Computed values

crystal, symmetry, case, method, remark, surface energy per unit area [J/m²]
YCoC2 (yttrium cobalt carbide), Amm2, "(100) slab, treated as non-magnetic", DFT (r2SCAN), -, 1.98
Cs2BaTiSe5 (cesium barium titanium selenide), P212121, (100) slab, r²SCAN+rVV10, -, 0.35
CoGe (cobalt germanide), P21/c, (012) slab, DFT (r2SCAN), -, 1.14
AgHg2InSe4 (silver mercury indium selenide), I-42m, (001) slab, r²SCAN+rVV10, -, 0.24
pyrochlore Bi2Ti2O7, -, (411) slab, DFT (r2SCAN), perhaps lowered by a distortion, 0.99
NO2, P-1, (1-10) surface, r²SCAN+rVV10, -, 0.21
Mo2O3 (molybdenum oxide), P4/mbm, (100) slab, DFT (r2SCAN), -, 0.68
Cu4VSe4 (copper vanadium selenide), P-43m, (211) slab, DFT (r2SCAN), -, 0.41
ZnSn2Sb2, Imma, (001) surface, r²SCAN+rVV10, -, 0.54
Bi2ZnO6 (bismuth zinc oxide), P42/mnm, (110) slab, DFT (r2SCAN), -, 0.93
ScAuGe (scandium gold germanide), F-43m, (311) slab, DFT (r2SCAN), may be polar, 1.53
MoMnRu6 intermetallic, P-6m2, (0001) slab, r²SCAN+rVV10, -, 2.86
BaMnO2 (barium manganese oxide), Imma, (011) slab, DFT (r2SCAN), -, 0.81
Mn2CoAl intermetallic, F-43m, (210) slab, DFT (r2SCAN), -, 2.27
Ca2Fe3IrSi4 (calcium iron iridium silicide), P1, (-112) slab, DFT (r2SCAN), -, 1.36
Sc2Co3Si (scandium cobalt silicide), P63/mmc, "(11-22) slab, treated as non-magnetic", DFT-PBEsol, -, 2.28
MgNb2N4 (magnesium niobium nitride), Fd-3m, (100) slab, DFT (r2SCAN), may be polar, 1.57
MnGaSi (manganese gallium silicide), Pnma, "(210) slab, treated as non-magnetic", DFT (r2SCAN), -, 1.74
Mg4Si2O7(OH)2·H2O, Cm, (001) slab, r²SCAN+rVV10, -, 0.74
HfNbMn4 intermetallic, P63mc, (10-11) slab, DFT (r2SCAN), -, 2.31
V3MnC2 (vanadium manganese carbide), Pc, (11-1) slab, DFT (r2SCAN), -, 2.56
Co2Rh intermetallic, I4/mmm, (213) slab, DFT (r2SCAN), -, 2.55
AgCu7Ir8Re8S32, I-42m, (101) slab, DFT (r2SCAN), -, 0.95
chalcopyrite ZnGeAs2, I-42d, (211) slab, DFT (r2SCAN), -, 0.77